- isolated neutral Ag–I diatomic system, for the lowest-energy unrestricted determinant found: scalar-relativistic r2SCAN total spin squared ⟨S²⟩ at an interatomic distance of 2.4 Å 0.00
- Mo(110) with one threefold-site O atom per two top-layer Mo atoms (2×1 periodicity), surface Mo atom (bonded to 2 O and 10 Mo, and to O of the adsorbate; 1.1 Å below the adsorbate-free surface's top heavy atom) beside intact adsorbed EtOH, surface concentration Γ = 0.89 nm⁻²: RPBE ΔSCF on r2SCAN+rVV10 geometries Mo 3d5/2 core-electron binding energy (CEBE) from E<sub>F</sub> on a scale anchored to one measured line 228.32 eV, ΔE<sub>B</sub>(Mo 3d5/2) relative to the substrate line 0.43 eV
- the reaction CH2NH* → CHNH* + H* on Pt(111): harmonic transition-state theory on r2SCAN+rVV10//rev-vdW-DF2 (remark: the same calculation in rev-vdW-DF2 missed its lab check on barriers) log10 of the rate constant of the forward reaction in s⁻¹ at 200 °C 7.1, log10 of the rate constant of the forward reaction in s⁻¹ at 300 °C 8.3, log10 of the rate constant of the forward reaction in s⁻¹ at 400 °C 9.1, log10 of the reverse rate coefficient in s⁻¹ per surface site at 300 °C, for unit coverages of the reacting species 4.1, base-10 logarithm of the reactive sticking coefficient at 300 °C 0.0
- low-density a-InGaZnO<sub>4</sub> model with ρ = 5.53 g·cm⁻³, O atom (bonded to 3 In and 1 Zn; 3.67 Å from the defect) at interstitial H (charge -1; as H on metal; nearest metals Zn at 1.7 Å, In at 1.9 Å, Zn at 2.9 Å, In at 2.9 Å and In at 3.4 Å): r2SCAN (remark: such values missed their lab check; a learned potential made the glass; usually not the lowest form at this charge) C_Q(¹⁷O) -2.10 MHz, quadrupolar asymmetry parameter η<sub>Q</sub> 0.54
- OH* + * → H* + O* on Ni/Si-terminated NiSi(111), with * a surface site: harmonic transition-state theory on RPBE//rev-vdW-DF2 log10 of the rate constant of the forward reaction in s⁻¹ at 200 °C 1.8, log10 of the rate constant of the forward reaction in s⁻¹ at 300 °C 3.6, log10 of the rate constant of the forward reaction in s⁻¹ at 400 °C 4.9, log10 of the reverse rate coefficient in s⁻¹ per surface site at 300 °C, for unit coverages of the reacting species 0.8
- sphalerite-structure ZnO:Sr (16.7 at.% of cations), stress-free, Zn<sub>40</sub>Sr<sub>8</sub>O<sub>48</sub> SQS supercell, one configuration: LDA (remark: not checked against measurements) a lattice parameter 4.622 Å
- bare ruthenium(0001), reaction [C6H5N]H* + SiH(NMe2)3 → [C6H5N]SiH(NMe2)2* + HNMe2 (SiH(NMe2)3 = tris(dimethylamino)silane) at a full inhibitor layer of aniline (bound by aniline → C6H6N* + ½ H2; 1.9 per nm²), surface cell area 1.57 nm²: r2SCAN+rVV10 shorter active H-N distance in the transition state 1.24 Å, reacting H-N distance at the transition state (longer of two) 1.29 Å, shorter active Si-N distance in the transition state 1.83 Å, reacting Si-N distance at the transition state (longer of two) 2.08 Å
- gaseous YMe3⁺, doublet, cation of: trimethylyttrium: ωB97X-D3(BJ) minimum center–ligand bond length r(Y–C) 2.252 Å, maximum Y–C distance (central atom to ligand) 2.654 Å, smallest angle between two Y–C bonds at the same Y atom 99 deg, widest C–Y–C angle 103 deg